DFT results

| Crystal | Space group | Functional | Remark | Result |
|---|---|---|---|---|
| Zr2SiSb3 | P-4m2 | SevenNet-l3i5 (machine-learned potential) | - | stiffness matrix element C44 24.90 GPa; Poisson's ratio (Voigt–Reuss–Hill average) 0.333; polycrystalline longitudinal sound velocity 4.373 km s⁻¹; aggregate shear-wave velocity VS 2.191 km s⁻¹; Debye temperature derived from elastic moduli 259.6 K |
| HfZrSnN | P-6m2 | MACE-MPA-0 (machine-learned potential) | - | stiffness matrix element C44 90.97 GPa; Poisson's ratio (Voigt–Reuss–Hill average) 0.300; polycrystalline longitudinal sound velocity 5.169 km s⁻¹; aggregate shear-wave velocity VS 2.762 km s⁻¹; Debye temperature derived from elastic moduli 356.7 K |
| CsFeF6 | R-3m | MACE-MPA-0 (machine-learned potential) | doubtful: it relaxed to a cell whose proportions differ from the given one's by over 8% | stiffness matrix element C44 10.71 GPa; Poisson's ratio (Voigt–Reuss–Hill average) 0.263; polycrystalline longitudinal sound velocity 3.142 km s⁻¹; aggregate shear-wave velocity VS 1.781 km s⁻¹; Debye temperature derived from elastic moduli 218.8 K |
| distrontium silicate (Sr2SiO4) | I4/mmm | SevenNet-l3i5 (machine-learned potential) | - | stiffness matrix element C44 67.97 GPa; Poisson's ratio (Voigt–Reuss–Hill average) 0.268; polycrystalline longitudinal sound velocity 6.634 km s⁻¹; aggregate shear-wave velocity VS 3.734 km s⁻¹; Debye temperature derived from elastic moduli 534.9 K |
| In2Al3P2As3 | R3m | GFN1-xTB (tight binding) | - | stiffness matrix element C44 6.18 GPa; Poisson's ratio (Voigt–Reuss–Hill average) 0.394; empirical Vickers hardness estimate 2.197 GPa; polycrystalline longitudinal sound velocity 4.441 km s⁻¹; aggregate shear-wave velocity VS 1.855 km s⁻¹; Debye temperature derived from elastic moduli 218.2 K |
| In2SeI4 | I4/mmm | PET-OMAD-S (machine-learned potential) | - | stiffness matrix element C44 7.52 GPa; Poisson's ratio (Voigt–Reuss–Hill average) 0.243; polycrystalline longitudinal sound velocity 2.385 km s⁻¹; aggregate shear-wave velocity VS 1.389 km s⁻¹; Debye temperature derived from elastic moduli 137.2 K |
| RbCs2TeF | P4/mmm | SevenNet-0 (machine-learned potential) | - | stiffness matrix element C44 6.28 GPa; Poisson's ratio (Voigt–Reuss–Hill average) 0.326; polycrystalline longitudinal sound velocity 2.347 km s⁻¹; aggregate shear-wave velocity VS 1.194 km s⁻¹; Debye temperature derived from elastic moduli 117.2 K |
| Ti2Ru4IrAl3 | P4mm | PET-OMat-S (machine-learned potential) | - | stiffness matrix element C44 95.21 GPa; Poisson's ratio (Voigt–Reuss–Hill average) 0.280; polycrystalline longitudinal sound velocity 6.149 km s⁻¹; aggregate shear-wave velocity VS 3.401 km s⁻¹; Debye temperature derived from elastic moduli 467.7 K |
| RbGaIn2Cl6 | R3 | HSE06 | - | stiffness matrix element C44 -0.84 GPa |
| HfV3Si2C2 | P3m1 | PET-OMat-S (machine-learned potential) | - | stiffness matrix element C44 159.3 GPa; Poisson's ratio (Voigt–Reuss–Hill average) 0.236; polycrystalline longitudinal sound velocity 7.011 km s⁻¹; aggregate shear-wave velocity VS 4.123 km s⁻¹; Debye temperature derived from elastic moduli 588.0 K |
| TiPt4 | I4/m | SevenNet-l3i5 (machine-learned potential) | - | stiffness matrix element C44 84.88 GPa; highest zone-center phonon frequency of the computed cell 174.1 1/cm; Poisson's ratio (Voigt–Reuss–Hill average) 0.368; polycrystalline longitudinal sound velocity 4.240 km s⁻¹; aggregate shear-wave velocity VS 1.936 km s⁻¹; Debye temperature derived from elastic moduli 260.8 K |
| Ba2Sb | Fm-3m | HSE06 | - | stiffness matrix element C44 7.83 GPa; Poisson's ratio (Voigt–Reuss–Hill average) 0.311; polycrystalline longitudinal sound velocity 2.895 km s⁻¹; aggregate shear-wave velocity VS 1.516 km s⁻¹; Debye temperature derived from elastic moduli 140.4 K |